Computed values

| crystal | method | shortest interfacial C–Ir bond, adsorbate C to surface Ir [angstrom] | shortest interfacial H–Ir bond, adsorbate H to surface Ir [angstrom] | maximum C-C bond length within the adsorbate [angstrom] | d(C–H) in the adsorbate [angstrom] |
|---|---|---|---|---|---|
| cyclo[CCH₂CH₂CHCHCH₂CH₂CH]* on Ir(211) | rev-vdW-DF2 | 2.00 | 1.82 | 1.55 | 1.21 |